DFT results

monoclinic K₄AgAuP₂ (No. 12), neutral Au self-interstitial, 32-atom cell by SG4 -> calculated widest gap in the density of states around EF 0.592 eV, calculated E_LUMO − E_HOMO 0.000 eV
SrMg2SnSi (I4mm), Sb substituting for Sn, 1 in 5 by PBEsol -> DOS near EF (about ±0.4 eV) 0.386 states/eV per atom